Calculated properties

HfZrCN in No. 119 by r2SCAN -> lattice constant a 4.618 Å, lattice constant c 9.224 Å, density 9.987 g/cm³, mean distance to the nearest neighbour 2.290 Å, shortest distance between two atoms 2.282 Å
Zr2TiAl3 in No. 194 by r2SCAN -> lattice constant a 5.414 Å, lattice constant c 8.700 Å
Y6VO12 in No. 148 by r2SCAN -> lattice constant a 9.661 Å, lattice constant c 9.263 Å
211 MAX phase Nb2AlC, Ge_C, 1 in 8 by r2SCAN -> lattice constant a 3.151 Å, lattice constant c 13.99 Å, mean distance from the doped site to its 6 nearest neighbours 2.386 Å, change in volume per atom 3.393 %
Cd5ZnTe6 in No. 146, Se_Te (site 3 of 4), 1 in 12 by r2SCAN -> lattice constant a 7.882 Å, lattice constant c 22.41 Å, mean distance from the doped site to its 4 nearest neighbours 2.680 Å, change in volume per atom -1.647 %
HZO (HfZrO4) in No. 115, Ta_Hf, under +1.2% of biaxial strain in the (001) plane, 25% Ta by PBEsol -> lattice constant a 3.612 Å, lattice constant c 5.079 Å, mean distance from the doped site to its 4 nearest neighbours 1.974 Å, change in volume per atom -0.996 %
RaBi2O6 in No. 12 by r2SCAN -> lattice constant a 5.641 Å, lattice constant b 9.762 Å, lattice constant c 5.965 Å, density 7.482 g/cm³, mean distance to the nearest neighbour 2.199 Å, mean distance from Bi to its 6 nearest neighbours 2.123 Å
ScCrO4 in Cmcm, V substituting for Cr, 1 in 6 by r2SCAN -> lattice constant a 5.639 Å, lattice constant b 8.373 Å, lattice constant c 6.541 Å, mean distance from the doped site to its 4 nearest neighbours 1.713 Å, change in volume per atom -0.416 %
Zr2InAl in No. 139, Si_Al, 1 in 8 by r2SCAN -> lattice constant a 4.358 Å, lattice constant c 8.638 Å, mean distance from the doped site to its 12 nearest neighbours 3.065 Å, change in volume per atom -0.501 %
Ba3Ga5 in No. 194, Sr_Ba (18-fold site), 1 in 12 by r2SCAN -> lattice constant a 5.973 Å, lattice constant c 14.18 Å, mean distance from the doped site to its 18 nearest neighbours 3.844 Å, change in volume per atom -0.518 %
Sr3In2Sn2 in Immm by r2SCAN -> lattice constant a 4.621 Å, lattice constant b 5.008 Å, lattice constant c 20.67 Å
MgCu2SnSe4 in No. 111 by r2SCAN -> lattice constant a 5.795 Å, lattice constant c 5.716 Å
tetragonal YC2 in I4/mmm, Gd substituting for Y, 1 in 8 by PBEsol -> lattice constant a 3.628 Å, lattice constant c 6.162 Å, mean distance from the doped site to its 10 nearest neighbours 2.616 Å, change in volume per atom 0.457 %
ZrGe2N4 in No. 9 by HSE06 -> lattice constant a 6.427 Å, lattice constant b 9.951 Å, lattice constant c 5.874 Å
Ba2Au in No. 141, Pt_Au, 1 in 8 by r2SCAN -> lattice constant a 9.466 Å, lattice constant c 13.38 Å, mean distance from the doped site to its 6 nearest neighbours 3.138 Å, change in volume per atom -1.197 %
Mg2SiO4 in Fd-3m, Sr substituting for Mg, 1 in 8 by HSE06 -> lattice constant a 8.231 Å, mean distance from the doped site to its 6 nearest neighbours 2.300 Å, change in volume per atom 6.499 %